Computed values

gaseous H2S⁺, doublet, cation of: hydrogen sulfide by ωB97X-D3(BJ) → Hirshfeld atomic charge of S 0.64 e, Hirshfeld charge per H atom 0.18 e, S Hirshfeld spin population 0.95, Hirshfeld spin population on each H atom 0.02
gaseous SFCl⁺, doublet, cation of: chlorofluorosulfur by ωB97X-D3(BJ) → Hirshfeld atomic charge of S 0.64 e, Hirshfeld atomic charge of F 0.05 e, Hirshfeld atomic charge of Cl 0.32 e, S Hirshfeld spin population 0.66, F Hirshfeld spin population 0.11, Cl Hirshfeld spin population 0.23
gaseous SO2(OH)⁻, singlet, anion of: hydroxodioxosulfur by ωB97X-D3(BJ) → Hirshfeld atomic charge of S 0.19 e, minimum q_Hirshfeld among terminal O ligands of the central S atom -0.48 e, maximum Hirshfeld charge among terminal O ligands on the S center -0.47 e, q_Hirshfeld(OH) -0.24 e
gaseous SH, name: sulfanyl radical by ωB97X-D3(BJ) → Hirshfeld atomic charge of S -0.07 e, Hirshfeld atomic charge of H 0.07 e, S Hirshfeld spin population 0.97, H Hirshfeld spin population 0.03
gaseous S(NH2)2, name: diamidosulfur by ωB97X-D3(BJ) → Hirshfeld atomic charge of S 0.04 e, Hirshfeld charge per amido ligand -0.02 e
gaseous SF4Cl, name: chlorotetrafluorosulfur by ωB97X-D3(BJ) → Hirshfeld atomic charge of S 0.51 e, algebraically smallest Hirshfeld charge of an individual fluorine atom -0.13 e, max. Hirshfeld charge on one F atom -0.06 e, Hirshfeld atomic charge of Cl -0.10 e, S Hirshfeld spin population 0.38, min. Hirshfeld spin on one F atom -0.01
gaseous SH⁺, triplet, cation of: sulfanyl radical by ωB97X-D3(BJ) → Hirshfeld atomic charge of S 0.81 e, Hirshfeld atomic charge of H 0.19 e, S Hirshfeld spin population 1.95, H Hirshfeld spin population 0.05